Simulation summary

the reaction Ir(MeCp)* + O* → Ir(cyclo[C(CH2)CHCHCHCH])* + OH* on Ir(211)
functional: harmonic transition-state theory on RPBE//rev-vdW-DF2
log10 of the forward rate constant in s⁻¹ (200 °C, per site at unit coverages): 1.4
log10 of the forward rate constant in s⁻¹ (300 °C, per site at unit coverages): 3.3
log10 of the forward rate constant in s⁻¹ (400 °C, per site at unit coverages): 4.7
log10 of the backward rate constant in s⁻¹ (300 °C, per site at unit coverages): 2.0

splitting of surface-bound BC into surface-bound B and C atoms on (10-15)-oriented ruthenium
functional: harmonic transition-state theory on RPBE//rev-vdW-DF2
log10 of the forward rate constant in s⁻¹ (200 °C): 2.6
log10 of the forward rate constant in s⁻¹ (300 °C): 4.4
log10 of the forward rate constant in s⁻¹ (400 °C): 5.6
log10 of the backward rate constant in s⁻¹ (300 °C, per site at unit coverages): 2.8

reaction MoO(Cp)* → Mo(Cp)* + O* on Mo(321)
functional: harmonic transition-state theory on rev-vdW-DF2
remark: this method missed its lab check on barriers
log10 of the forward rate constant in s⁻¹ (200 °C): 8.6
log10 of the forward rate constant in s⁻¹ (300 °C): 9.3
log10 of the forward rate constant in s⁻¹ (400 °C): 9.9
log10 of the backward rate constant in s⁻¹ (300 °C, per site at unit coverages): 9.1

formation of Rh* and CH2CHCH2* from Rh(CH2CHCH2)* on Rh(111) precovered with 11.9 × 10¹⁴ O atoms/cm², 1.01 nm² cell
functional: harmonic transition-state theory on rev-vdW-DF2
remark: this method missed its lab check on clean surfaces' barriers; the layer rearranges into a higher form than its reference, and a lower one may exist; the barrier may be too high, as the path starts above the reactants' lowest state
log10 of the forward rate constant in s⁻¹ (200 °C): -12.3
log10 of the forward rate constant in s⁻¹ (300 °C): -7.9
log10 of the forward rate constant in s⁻¹ (400 °C): -4.8
log10 of the backward rate constant in s⁻¹ (300 °C, per site at unit coverages): 0.4

reaction H2* + O* → OH* + H* on Si-terminated hexagonal MoSi2(10-11)
functional: harmonic transition-state theory on r²SCAN+rVV10//rev-vdW-DF2
remark: the same calculation in rev-vdW-DF2 missed its lab check on barriers
log10 of the forward rate constant in s⁻¹ (200 °C, per site at unit coverages): 2.1
log10 of the forward rate constant in s⁻¹ (300 °C, per site at unit coverages): 3.3
log10 of the forward rate constant in s⁻¹ (400 °C, per site at unit coverages): 4.2
log10 of the backward rate constant in s⁻¹ (300 °C, per site at unit coverages): 1.0

CH3N(CH3)CH2CH2NCH3* → CH3N(CH3)CH2CHNCH3* + H* on the Si-terminated CoSi2(111) surface
functional: harmonic transition-state theory on optB88-vdW//rev-vdW-DF2
remark: the same calculation in rev-vdW-DF2 missed its lab check on barriers
log10 of the forward rate constant in s⁻¹ (200 °C): 3.7
log10 of the forward rate constant in s⁻¹ (300 °C): 5.5
log10 of the forward rate constant in s⁻¹ (400 °C): 6.7
log10 of the backward rate constant in s⁻¹ (300 °C, per site at unit coverages): 6.0